Computed values

With HSE06, we obtain for Al on Zr's site next to N on O's site in monoclinic ZrO2 (P21/c) (charge +3, spin 1/2, on the O site with 3 Zr at a mean 2.09 Å, about C1 symmetry, nucleus: Zr with 6 O at 2.01 to 2.28 Å and 1 N at 2.86 Å, 2.86 Å from the atom with the most spin) (remark: the isotropic part is numerically unsure by about 3 MHz; the isotropic part lacks core polarization) a smallest-magnitude principal value of the ⁹¹Zr hyperfine tensor of 0.34 MHz, a zirconium-91 principal hyperfine coupling (intermediate in magnitude) of 5.61 MHz and an A(⁹¹Zr) principal value (largest in magnitude) of 6.67 MHz.

Calculations on La on Zr's site next to W on Hf's site in HfZrO4 (Pc) (polar orthorhombic phase, Hf and Zr in alternate (001) planes, charge -2, spin 3/2, about C1 symmetry, nucleus: Zr with 7 O at 2.05 to 2.25 Å, 3.38 Å from the atom with the most spin) with HSE06 (remark: hardly checked against measurements for such a metal; the isotropic part is numerically unsure by about 3 MHz; the isotropic part lacks core polarization) yield a smallest-magnitude principal value of the ⁹¹Zr hyperfine tensor of -4.69 MHz, a zirconium-91 principal hyperfine coupling (intermediate in magnitude) of -5.30 MHz and an A(⁹¹Zr) principal value (largest in magnitude) of -5.67 MHz.